| Crystal | Symmetry | Case | Functional | Remark | Result |
|---|---|---|---|---|---|
| La2Ir3Ge5 | Ibam, No. 72 | relaxed using the r2SCAN functional, c the shortest axis and b the longest | r2SCAN + spin-orbit coupling + Boltzmann transport with a constant relaxation time | the same calculation in r2SCAN missed its lab check on Hall coefficients for a constant mean free path | normal Hall coefficient at 295 K (low field along a, negative for n-type conduction) 4.59 ×10⁻¹⁰ m³/C; ordinary RH (B ∥ b, B → 0, 295 K) 4.57 ×10⁻¹⁰ m³/C; ordinary Hall coefficient R0 in the low-field limit (T = 295 K, H ∥ c, negative for electrons) 22.1 ×10⁻¹⁰ m³/C; direction-averaged initial slope dρ_H/dB of the ordinary Hall resistivity at 295 K (negative if electron-like) 10.4 ×10⁻¹⁰ m³/C |
| YAgSb2 | P4/nmm, No. 129 | relaxed using the r2SCAN functional | PBEsol + Boltzmann transport with a constant mean free path | the same calculation in r2SCAN missed its lab check; a component's sign depends on the scattering that is assumed; may not be converged; so anisotropic that a polycrystal's value can lie far from the mean | normal Hall coefficient at 295 K (low field along a, negative for n-type conduction) -1.25 ×10⁻¹⁰ m³/C; ordinary Hall coefficient R0 in the low-field limit (T = 295 K, H ∥ c, negative for electrons) 1.65 ×10⁻¹⁰ m³/C; direction-averaged initial slope dρ_H/dB of the ordinary Hall resistivity at 295 K (negative if electron-like) -0.287 ×10⁻¹⁰ m³/C |
| Mg3Ni2Ga | Fd-3m, No. 227 | relaxed using the r2SCAN functional | r2SCAN + Boltzmann transport with a constant relaxation time | this method missed its lab check on Hall coefficients for a constant mean free path | 295 K ordinary Hall coeff. (low field, − for electrons, + for holes) -0.130 ×10⁻¹⁰ m³/C |
| MoCoB | Pnma, No. 62 | geometry optimized at the r²SCAN level, axis convention b < a < c | LAK + Boltzmann transport with a constant relaxation time | the same calculation in r2SCAN missed its lab check on Hall coefficients for a constant mean free path | normal Hall coefficient at 295 K (low field along a, negative for n-type conduction) 9.33 ×10⁻¹⁰ m³/C; ordinary RH (B ∥ b, B → 0, 295 K) 11.8 ×10⁻¹⁰ m³/C; ordinary Hall coefficient R0 in the low-field limit (T = 295 K, H ∥ c, negative for electrons) -6.71 ×10⁻¹⁰ m³/C; direction-averaged initial slope dρ_H/dB of the ordinary Hall resistivity at 295 K (negative if electron-like) 4.79 ×10⁻¹⁰ m³/C |
| V3B4 | Immm, No. 71 | cell setting with a < b < c | r2SCAN + Boltzmann transport with electron-phonon scattering | this method missed its lab check on Hall coefficients for a constant mean free path | normal Hall coefficient at 295 K (low field along a, negative for n-type conduction) -3.39 ×10⁻¹⁰ m³/C; ordinary RH (B ∥ b, B → 0, 295 K) -0.853 ×10⁻¹⁰ m³/C; ordinary Hall coefficient R0 in the low-field limit (T = 295 K, H ∥ c, negative for electrons) -1.46 ×10⁻¹⁰ m³/C; direction-averaged initial slope dρ_H/dB of the ordinary Hall resistivity at 295 K (negative if electron-like) -1.90 ×10⁻¹⁰ m³/C; Hall mobility μH limited by electron-phonon scattering (T = 295 K, from orientationally averaged quantities) 19 cm2/V·s |
| Hf5NiSb3 | P6_3/mcm, No. 193 | relaxed using the r2SCAN functional | PBEsol + Boltzmann transport with a constant relaxation time | the same calculation in r2SCAN missed its lab check on Hall coefficients for a constant mean free path; the mean Hall coefficient's sign depends on the scattering that is assumed; so anisotropic that a polycrystal's value can lie far from the mean | normal Hall coefficient at 295 K (low field along a, negative for n-type conduction) 1.54 ×10⁻¹⁰ m³/C; ordinary Hall coefficient R0 in the low-field limit (T = 295 K, H ∥ c, negative for electrons) -12.0 ×10⁻¹⁰ m³/C; direction-averaged initial slope dρ_H/dB of the ordinary Hall resistivity at 295 K (negative if electron-like) -2.96 ×10⁻¹⁰ m³/C |
| α-BaAl2Ge2 | - | geometry optimized at the r²SCAN level, axis convention b < a < c | HSE06 + Boltzmann transport with a constant relaxation time | the same calculation in r2SCAN missed its lab check on Hall coefficients for a constant mean free path; its Fermi surface is small, so slight doping could change this greatly; the mean Hall coefficient's sign depends on the scattering that is assumed; so anisotropic that a polycrystal's value can lie far from the mean | normal Hall coefficient at 295 K (low field along a, negative for n-type conduction) -7.99 ×10⁻¹⁰ m³/C; ordinary RH (B ∥ b, B → 0, 295 K) -114 ×10⁻¹⁰ m³/C; ordinary Hall coefficient R0 in the low-field limit (T = 295 K, H ∥ c, negative for electrons) -445 ×10⁻¹⁰ m³/C; direction-averaged initial slope dρ_H/dB of the ordinary Hall resistivity at 295 K (negative if electron-like) -189 ×10⁻¹⁰ m³/C |
| rocksalt scandium monoselenide | Fm-3m, No. 225 | relaxed using the r2SCAN functional | r2SCAN + spin-orbit coupling + Boltzmann transport with a constant mean free path | the same calculation in r2SCAN missed its lab check; the lattice has imaginary phonons at 295 K in one or more functionals | 295 K ordinary Hall coeff. (low field, − for electrons, + for holes) -1.99 ×10⁻¹⁰ m³/C |
| MoRhP | Pnma, No. 62 | geometry optimized at the r²SCAN level, axis convention b < a < c | LAK + Boltzmann transport with a constant mean free path | the same calculation in r2SCAN missed its lab check; the mean Hall coefficient's sign depends on the scattering that is assumed; so anisotropic that a polycrystal's value can lie far from the mean | normal Hall coefficient at 295 K (low field along a, negative for n-type conduction) 6.65 ×10⁻¹⁰ m³/C; ordinary RH (B ∥ b, B → 0, 295 K) -19.9 ×10⁻¹⁰ m³/C; ordinary Hall coefficient R0 in the low-field limit (T = 295 K, H ∥ c, negative for electrons) -5.37 ×10⁻¹⁰ m³/C; direction-averaged initial slope dρ_H/dB of the ordinary Hall resistivity at 295 K (negative if electron-like) -6.20 ×10⁻¹⁰ m³/C |
| strontium subnitride | R-3m, No. 166 | relaxed using the r2SCAN functional | PBEsol + Boltzmann transport with a constant relaxation time | the same calculation in r2SCAN missed its lab check on Hall coefficients for a constant mean free path; without dispersion, so weakly bound layers or chains may lie too far apart; so anisotropic that a polycrystal's value can lie far from the mean | normal Hall coefficient at 295 K (low field along a, negative for n-type conduction) -8.36 ×10⁻¹⁰ m³/C; ordinary Hall coefficient R0 in the low-field limit (T = 295 K, H ∥ c, negative for electrons) -5.97 ×10⁻¹⁰ m³/C; direction-averaged initial slope dρ_H/dB of the ordinary Hall resistivity at 295 K (negative if electron-like) -7.56 ×10⁻¹⁰ m³/C |
| trigonal barium disilicide | - | relaxed using the r2SCAN functional | r2SCAN + Boltzmann transport with a constant relaxation time | this method missed its lab check on Hall coefficients for a constant mean free path | normal Hall coefficient at 295 K (low field along a, negative for n-type conduction) -5.53 ×10⁻¹⁰ m³/C; ordinary Hall coefficient R0 in the low-field limit (T = 295 K, H ∥ c, negative for electrons) -7.37 ×10⁻¹⁰ m³/C; direction-averaged initial slope dρ_H/dB of the ordinary Hall resistivity at 295 K (negative if electron-like) -6.14 ×10⁻¹⁰ m³/C |
| MgGa2 | Pbam, No. 55 | relaxed using the r2SCAN functional, c the shortest axis and b the longest | LAK + Boltzmann transport with a constant mean free path | the same calculation in r2SCAN missed its lab check; so anisotropic that a polycrystal's value can lie far from the mean | normal Hall coefficient at 295 K (low field along a, negative for n-type conduction) 0.628 ×10⁻¹⁰ m³/C; ordinary RH (B ∥ b, B → 0, 295 K) -1.10 ×10⁻¹⁰ m³/C; ordinary Hall coefficient R0 in the low-field limit (T = 295 K, H ∥ c, negative for electrons) 8.37 ×10⁻¹⁰ m³/C; direction-averaged initial slope dρ_H/dB of the ordinary Hall resistivity at 295 K (negative if electron-like) 2.63 ×10⁻¹⁰ m³/C |
| ZrTi2H4 | Fd-3m, No. 227 | relaxed using the r2SCAN functional | r2SCAN + spin-orbit coupling + Boltzmann transport with a constant relaxation time | the same calculation in r2SCAN missed its lab check on Hall coefficients for a constant mean free path; its Fermi surface is small, so slight doping could change this greatly | 295 K ordinary Hall coeff. (low field, − for electrons, + for holes) 47.3 ×10⁻¹⁰ m³/C |
| zirconium thallium carbide | P6_3/mmc, No. 194 | relaxed using the r2SCAN functional | r2SCAN + Boltzmann transport with a constant relaxation time | this method missed its lab check on Hall coefficients for a constant mean free path; so anisotropic that a polycrystal's value can lie far from the mean | normal Hall coefficient at 295 K (low field along a, negative for n-type conduction) 10.4 ×10⁻¹⁰ m³/C; ordinary Hall coefficient R0 in the low-field limit (T = 295 K, H ∥ c, negative for electrons) 2.81 ×10⁻¹⁰ m³/C; direction-averaged initial slope dρ_H/dB of the ordinary Hall resistivity at 295 K (negative if electron-like) 7.88 ×10⁻¹⁰ m³/C |
| hexagonal barium zirconium selenide | - | relaxed using the r2SCAN functional | LAK + Boltzmann transport with a constant mean free path | the same calculation in r2SCAN missed its lab check; without dispersion, so weakly bound layers or chains may lie too far apart; its Fermi surface is small, so slight doping could change this greatly; it has a gap, or nearly one, in some functional, so may be no metal; the mean Hall coefficient's sign depends on the scattering that is assumed; may not be converged | normal Hall coefficient at 295 K (low field along a, negative for n-type conduction) -3140 ×10⁻¹⁰ m³/C; ordinary Hall coefficient R0 in the low-field limit (T = 295 K, H ∥ c, negative for electrons) -4100 ×10⁻¹⁰ m³/C; direction-averaged initial slope dρ_H/dB of the ordinary Hall resistivity at 295 K (negative if electron-like) -3460 ×10⁻¹⁰ m³/C |
| BaPt2Cd4 | P4_2/mnm, No. 136 | relaxed using the r2SCAN functional | PBEsol + Boltzmann transport with a constant mean free path | the same calculation in r2SCAN missed its lab check | normal Hall coefficient at 295 K (low field along a, negative for n-type conduction) 0.834 ×10⁻¹⁰ m³/C; ordinary Hall coefficient R0 in the low-field limit (T = 295 K, H ∥ c, negative for electrons) 0.352 ×10⁻¹⁰ m³/C; direction-averaged initial slope dρ_H/dB of the ordinary Hall resistivity at 295 K (negative if electron-like) 0.673 ×10⁻¹⁰ m³/C |